Compound	Case	Method	⟨d⟩ of the stretching bonds [Å]
hydroxylated α-cristobalite SiO<sub>2</sub>(101) (single silanols, 4.9 OH/nm²)	band of the O-H stretch of hydrogen-bonded OH bonded to Si (one mode per cell) at the reacting site before the step O-HfCl3* + N2H4 → O-HfCl2(NHNH2)* + HCl (earlier: HfCl4 binds at O-H and loses Cl as HCl), 1.6 nm² cell	GGA-PBEsol	0.985